Simulation summary

DFT-PBE run on pyrochlore yttrium hafnate (Fd-3m), -1% strain applied along the [110] axis finished: V/N = 13.1 Å^3/atom
GFN1-xTB (tight binding) run on Ga2InBAs4 (Pm), biaxially strained by +2.4% in the (001) plane finished: V/N = 21.7 Å^3/atom